Calculated properties

4H-silicon carbide [P6_3mc], scandium dopant on a carbon site (Sc_C), Wyckoff 2b site, 4-fold coordinated by Si, mean neighbour distance 1.88 Å by r2SCAN meta-GGA => distance between Sc and its nearest neighbor C in the 0 charge state 2.22 Å, off-center displacement of Sc (charge state 0) 1.46 Å